Simulation summary

With r²SCAN molecular dynamics, we obtain for the recoil ejection of Cu from the surface of F/Cu(111) at a coverage of 6.1 atoms/nm² (surface-normal outward recoil, Er = 5.739 eV, Cu with 9 Cu-Cu / 1 Cu-F bonds to the surface, 1.44 Å below the topmost atom, lateral cell 0.66 nm², 0 K, one trajectory) (remark: may be off, as the trajectory didn't conserve energy well) a force on copper directed back towards the surface at 123.64 fs of 0.62 eV/Å, a force on copper directed back towards the surface at 149.79 fs of 0.86 eV/Å and a force on copper directed back towards the surface at 185.75 fs of 0.55 eV/Å.